Crystal & Symmetry & System & Functional & Result \\
\hline
Cr$_{2}$Ge$_{3}$O$_{12}$ & I$\bar{4}$ & - & r²SCAN+rVV10 & density 3.21 g/cm³; energy above competing phases 121 meV/atom; cohesive energy 4.86 eV/atom \\
BaAl$_{2}$C$_{2}$ & I4/mmm & - & HSE06 hybrid DFT & calculated band gap 0.88 eV \\
Zn7Ni11AlCmO32 & Cm & - & r²SCAN+U & volume 9.9 Å³/atom \\
CsHf2Zr2N5 & P63/mmc & (0001) surface & r²SCAN+rVV10 & work function 2.34 eV \\